formula  system  theory  remark  enthalpy change from reactants to products at 298 K [kJ mol⁻¹]
gas-phase reaction HfCp2Cl2 + HOSiH2OSiH2OH → Hf(OSiH2OSiH2OH)Cp2Cl + HCl  second reactant: a molecular model of a pair of neighbouring silanols; surface modeled: silica  r2SCAN-D4//ωB97X-D3(BJ)  not checked against measurements  -13.4